[DD-RSH-CAM] monoclinic InAl7N8 (space group Cm), Mo_i center, alloy with ordered site occupancies (remark: a lower state may be missing; this method missed its lab check on levels): zero phonon line (electron capture at charge +3) = 2.89 eV, relaxation energy (electron capture at charge +3) = 0.69 eV, mean phonon energy (electron capture at charge +3) = 83 meV, lower bound on the Huang Rhys factor (electron capture at charge +3) = 8.3, classical barrier to nonradiative capture (electron capture at charge +3) = 1.77 eV, emission peak if radiative (electron capture at charge +3) = 2.21 eV